Simulation summary

tetragonal CaMg2BiN (space group P4/mmm)
functional: r²SCAN
ε2^inter(3 eV): 13
ε2^inter(5 eV): 10

monoclinic CuAu8Ga2 (space group C2/m)
functional: r²SCAN
ε2^inter(0.5 eV): 72
ε2^inter(0.75 eV): 53
ε2^inter(1 eV): 34
ε2^inter(1.25 eV): 28
ε2^inter(1.5 eV): 21
ε2^inter(2 eV): 14

rhombohedral aluminum (space group R-3m)
functional: r²SCAN
ε2^inter(3 eV): 5.1
ε2^inter(5 eV): 1.2

MgAg6Zn6 (space group Immm)
functional: r²SCAN
ε2^inter(0.5 eV): 86
ε2^inter(0.75 eV): 55
ε2^inter(1 eV): 38
ε2^inter(1.25 eV): 41
ε2^inter(1.5 eV): 39
ε2^inter(2 eV): 22

orthorhombic Sn5Sb4Te (space group Immm)
functional: r2SCAN+rVV10
ε2^inter(0.5 eV): 49
ε2^inter(0.75 eV): 27
ε2^inter(1 eV): 40
ε2^inter(1.25 eV): 51
ε2^inter(1.5 eV): 41
ε2^inter(2 eV): 27

Pd5Si (space group Cmcm)
functional: r²SCAN
ε2^inter(0.5 eV): 99
ε2^inter(0.75 eV): 55
ε2^inter(1 eV): 43
ε2^inter(1.25 eV): 33
ε2^inter(1.5 eV): 25
ε2^inter(2 eV): 18

tetragonal PdAu3 (space group I4/mmm)
functional: r²SCAN
ε2^inter(0.5 eV): 11
ε2^inter(0.75 eV): 15
ε2^inter(1 eV): 13
ε2^inter(1.25 eV): 16
ε2^inter(1.5 eV): 15
ε2^inter(2 eV): 13

rhombohedral Mg3Ni2 (space group R-3)
functional: r²SCAN
ε2^inter(0.5 eV): 91
ε2^inter(0.75 eV): 48
ε2^inter(1 eV): 28
ε2^inter(1.25 eV): 27
ε2^inter(1.5 eV): 22
ε2^inter(2 eV): 17

cubic Sr6In2O (space group Fm-3m)
functional: r²SCAN
ε2^inter(0.5 eV): 8.1
ε2^inter(0.75 eV): 4.8
ε2^inter(1 eV): 8.1
ε2^inter(1.25 eV): 16
ε2^inter(1.5 eV): 23
ε2^inter(2 eV): 13

La4Y3ScSe8 (space group R-3m)
functional: r2SCAN+rVV10
ε2^inter(0.5 eV): 28
ε2^inter(0.75 eV): 6.5
ε2^inter(1 eV): 3.2
ε2^inter(1.25 eV): 2.6
ε2^inter(1.5 eV): 2.2
ε2^inter(2 eV): 2.6

rhombohedral Sc4Pt2Ag (space group R-3m)
functional: r²SCAN
ε2^inter(3 eV): 7.1
ε2^inter(5 eV): 7.7

tetragonal Sc2AsSe (space group P4/mmm)
functional: r²SCAN
ε2^inter(0.5 eV): 4.6
ε2^inter(0.75 eV): 3.6
ε2^inter(1 eV): 3.0
ε2^inter(1.25 eV): 3.8
ε2^inter(1.5 eV): 4.2
ε2^inter(2 eV): 5.9